Computed values

YAu4Si2 (Cmmm) by r²SCAN => imaginary dielectric function ε_2 (interband only) at 3 eV 13, imaginary dielectric function ε_2 (interband only) at 5 eV 5.9
Sr2Pd4Ga3Si (P-4m2) by r²SCAN => imaginary dielectric function ε_2 (interband only) at 0.5 eV 97, imaginary dielectric function ε_2 (interband only) at 0.75 eV 55, imaginary dielectric function ε_2 (interband only) at 1 eV 40, imaginary dielectric function ε_2 (interband only) at 1.25 eV 27, imaginary dielectric function ε_2 (interband only) at 1.5 eV 21, imaginary dielectric function ε_2 (interband only) at 2 eV 11